1. low-cristobalite SiO₂(101) (single-silanol coverage: 4.9 nm⁻²), band of the umbrella of CH3 bonded to C (one mode per cell) at the reacting site after the step O-H* + Hf(MeCp)2Me(OMe) → O-Hf(MeCp)Me(OMe)* + MeCpH, 1.6 nm² per periodic cell: rev-vdW-DF2 (remark: not checked against measurements; the product may have lower forms) infrared intensity per cell for polarization perpendicular to the surface 0.2 km/mol
2. otherwise H-covered Si(110), band of the bend of SiH bonded to three Si (2 modes per cell) at the reacting site after the step SiH3* → SiH* + H2(g) (at two bonded surface atoms (Ge-SiH3 and Ge-H)), 1.3 nm² cell: rev-vdW-DF2 (remark: not checked against measurements; the product may have lower forms) infrared intensity per cell for polarization perpendicular to the surface 1.3 km/mol